DFT results

Q: What does r2SCAN+U give for Tl₃MnI₅ (I4/mcm)?
A: The net moment is 0.00 μB/atom.

Q: What does PBE give for lacunar spinel AlMo₄S₈ (F-43m)?
A: The net moment is 0.08 μB/atom.

Q: What does r2SCAN give for Tm6C2O5 (R-3m) (remark: 4f moments left out)?
A: The net moment is 0.00 μB/atom.

Task: estimate the r2SCAN+rVV10 result for Sb₂Te₂S (P2₁/m).
Answer: net moment 0.00 μB/atom

Q: What does r2SCAN give for Sr₂NiRhO₆ (I4/m)?
A: The net moment is 0.00 μB/atom.

Q: What does r2SCAN+rVV10 give for CsFeCu3As2 (Pnma) (remark: the magnetic order is undecided)?
A: The net moment is 0.00 μB/atom.

Q: What does r2SCAN+rVV10 give for TlIO₃ (R3m)?
A: The net moment is 0.00 μB/atom.

Q: What does r2SCAN give for Mg₃Au (P4₂/mnm)?
A: The net moment is 0.00 μB/atom.

Task: estimate the PBE result for CsMnTe2 (I-4m2).
Answer: net moment 1.00 μB/atom

Task: estimate the r2SCAN result for FeCo₅Pt₂ (P4/mmm).
Answer: net moment 1.70 μB/atom

Task: estimate the PBE result for LaTiSbO₆ (P312).
Answer: net moment 0.00 μB/atom

Q: What does r2SCAN give for La₈Co₂Si₅ (P1)?
A: The net moment is 0.00 μB/atom.

Task: estimate the r2SCAN result for MgCu₂Si₂ (I4/mmm).
Answer: net moment 0.00 μB/atom

Task: estimate the PBE result for La₂CoNiZn₂ (Pmc2₁).
Answer: net moment 0.00 μB/atom

Q: What does r2SCAN give for Li3Cu3V2O8 (Pm)?
A: The net moment is 0.00 μB/atom.

Task: estimate the r2SCAN result for SrPd₂Pt₆Te (P6/mmm).
Answer: net moment 0.00 μB/atom

Task: estimate the r2SCAN+rVV10 result for RbCuCl3 (P21/c).
Answer: net moment 0.00 μB/atom

Q: What does PBE give for Sc4ZrSi5 (Cmcm)?
A: The net moment is 0.00 μB/atom.

Task: estimate the PBE0 result for SrTiF₆ (R-3m).
Answer: net moment 0.00 μB/atom

Q: What does r2SCAN+rVV10 give for Re₃S₂Br₅ (R3)?
A: The net moment is 0.00 μB/atom.

Task: estimate the HSE06 result for BaCaGe (Pnma).
Answer: net moment 0.00 μB/atom

Task: estimate the PBE result for MnSe (P4₂cm).
Answer: net moment 0.00 μB/atom

Q: What does PBE give for HoAu3 (P21/m) (remark: 4f moments left out)?
A: The net moment is 0.00 μB/atom.

Q: What does r2SCAN give for BiCu₂Pd₄O₈ (I4/mmm)?
A: The net moment is 0.20 μB/atom.

Q: What does PBE give for RbAg2VS4 (P-42m)?
A: The net moment is 0.00 μB/atom.

Task: estimate the r2SCAN result for CsCuI2 (I-42d).
Answer: net moment 0.00 μB/atom

Q: What does r2SCAN+rVV10 give for KMg4BiSb2 (R-3m)?
A: The net moment is 0.00 μB/atom.

Q: What does r2SCAN+rVV10 give for Tl₅YS₄ (P2/m)?
A: The net moment is 0.00 μB/atom.

Q: What does PBE give for Zr₄Ti₂Zn₉Al₃ (R-3m)?
A: The net moment is 0.21 μB/atom.

Task: estimate the r2SCAN+rVV10 result for K4Ru2TaNbO12 (P4/mmm).
Answer: net moment 0.00 μB/atom

Q: What does r2SCAN give for Mn8CoGa (Pmn21)?
A: The net moment is 0.00 μB/atom.

Task: estimate the PBE result for Sc4CuIn3 (Im-3m).
Answer: net moment 0.00 μB/atom